{"formula": "Cu3SeS", "sg": "P6_3mc, No. 186", "xc": "DFT (r2SCAN)", "ε′(633 nm)": 4.3, "imaginary part of the dielectric constant at a wavelength of 633 nm": 0.95}
{"formula": "beta-K2SO4-type dicesium zinc tetrachloride", "xc": "r2SCAN+rVV10", "linear pressure coefficient of Eg [meV/GPa]": 72.9, "computed volume deformation potential of the band gap aV [eV]": -1.20, "computed direct band gap deformation potential ∂Eg,dir/∂ln V [eV]": -1.20, "bulk modulus (K) [GPa]": 16.4}
{"formula": "K5BaZrAs4", "sg": "Cc, No. 9", "xc": "r2SCAN+rVV10", "DOS at EF [per eV per atom]": 0.68}
{"formula": "Y2ZrZn6", "sg": "P6/mmm, No. 191", "xc": "DFT (r2SCAN)", "Y 4d projected DOS at the Fermi level (states/eV per Y atom)": 0.90, "Zr 4d projected DOS at the Fermi level (states/eV per Zr atom)": 1.33, "Zn 3d projected DOS at the Fermi level (states/eV per Zn atom)": 0.014}
{"formula": "Sc3B5O12", "sg": "Pmna, No. 53", "xc": "DFT (r2SCAN)", "elastic tensor component C44 [GPa]": 83.0, "elastic tensor component C55 [GPa]": 145, "elastic tensor component C66 [GPa]": 92.3}
{"formula": "Ta4FeNi", "sg": "P4/mcc", "xc": "DFT (r2SCAN)", "computed band gap including spin-orbit coupling [eV]": 0.00}
{"formula": "TlUCl4", "sg": "C2/c, No. 15", "xc": "r2SCAN+U", "average volume per atom [Å³ per atom]": 31}
{"formula": "C18H30O24Zn3", "sg": "C2, No. 5", "xc": "r2SCAN+rVV10 shifted to the HSE06 gap", "refractive index n for 589 nm light polarised at 14° to the c axis": 1.53, "n (λ = 589 nm, E at 35° to a)": 1.82, "refractive index at 589 nm for light polarized along b": 1.84}
{"formula": "Ag4Ga5Al", "sg": "P2/m", "xc": "DFT (r2SCAN)", "average Ag Bader charge [e]": -0.15, "average Ga Bader charge [e]": -0.01, "average Al Bader charge [e]": 0.64}
{"formula": "Sr2SiO4 (strontium orthosilicate)", "sg": "Fddd, No. 70", "xc": "DFT (r2SCAN)", "hole effective mass along [010] [m_e]": 2.1, "effective mass of holes in the a direction [m_e]": 3.1, "hole effective mass along c [m_e]": 3.2}
{"formula": "PbAcTaO6", "sg": "P-31c, No. 163", "xc": "r2SCAN shifted to the HSE06 gap", "refractive index n (λ → ∞)": 2.07, "high-frequency dielectric constant": 4.28, "refractive index at a wavelength of 589 nm": 2.14, "birefringence Δn at long wavelengths": 0.141, "birefringence value (Δn) at λ = 589 nm": 0.169, "Abbe coefficient": 20}
{"formula": "C4H16N2O10", "sg": "P-1, No. 2", "xc": "r2SCAN+rVV10 shifted to the HSE06 gap", "absorption threshold for vertical transitions at α = 1 μm⁻¹ [eV]": 6.45, "computed absorption onset relative to the band gap [eV]": 0.14, "absorption threshold for vertical transitions at α = 10 μm⁻¹ [eV]": 7.61, "α_dir(589 nm) [per μm]": 0.00, "ideal solar cell efficiency η (thickness L = 0.5 μm, direct absorption) [%]": 0.0}
{"formula": "Ca2CuF6", "sg": "Cmce", "xc": "DFT (r2SCAN)", "electron DOS effective mass [m_e]": 30, "300 K effective density of conduction-band states NC [cm⁻³]": 4.1e+21, "energy separation to the next conduction band of the same spin [eV]": 0.00, "separation between the spin-up and spin-down conduction band minima [eV]": 3.17, "effective mass (holes) [m_e]": 39, "hole DOS mass mdh [m_e]": 13}
{"formula": "K3ScNb2O8", "sg": "P-3m1, No. 164", "xc": "DFT (r2SCAN)", "average volume per atom [Å³ per atom]": 16}
{"formula": "ordered Hf0.5Ti2.5Zn2", "sg": "P4/mmm, No. 123", "xc": "DFT (r2SCAN)", "average Bader volume of Hf [Å³]": 22.6, "average Bader volume of Ti [Å³]": 12.9, "average Bader volume of Zn [Å³]": 18.7}
{"formula": "TlCaPO4", "sg": "P2_1/m, No. 11", "xc": "r2SCAN+rVV10 shifted to the HSE06 gap", "absorption threshold for vertical transitions at α = 1 μm⁻¹ [eV]": 5.46, "computed absorption onset relative to the band gap [eV]": 0.05, "absorption threshold for vertical transitions at α = 10 μm⁻¹ [eV]": 5.81, "α_dir(589 nm) [per μm]": 0.00, "ideal solar cell efficiency η (thickness L = 0.5 μm, direct absorption) [%]": 0.0}